Computed values

formula & system & theory & remark & result \\
\hline
the gas-phase reaction TiCpBr3 → TiCpBr2 + Br & - & PBE0-D3(BJ) & - & reactant Ti-Br distance to the leaving group 2.368 Å; total Wiberg-Mayer bond order to the leaving ligand 1.00; relaxed force constant of the cleaved bond, before cleavage 178 N/m; net Bader charge on the leaving group in the reactant -0.54 e; electronic dissociation energy to unrelaxed fragments 338 kJ/mol \\
amorphous SiO$_{2}$ with 4.1 F/nm² & etch step (*O)2SiF2 + Cl(g) → (*O)SiClF2 + *O• (Cl• breaking the Si-O back bond, from the Si side; once the site has reacted with 1 HF), 1.45 nm² cell, Si site starting with 1.56 and 1.57 Å bonds to F and 1.60 and 1.60 Å bonds to O & r2SCAN+rVV10 & not checked against measurements; one patch of a glass that a learned potential made; one site of one small amorphous model; the surface is metastable, as it has a lower form; without the halogen atom's spin-orbit coupling & E$_{ads}$ of the reactant prior to reaction (more negative = stronger binding) -0.31 eV; ΔE$_{rxn}$ (separated reactants → product) 0.88 eV; reaction energy from the separated reactants to the product, at the best site found 0.83 eV \\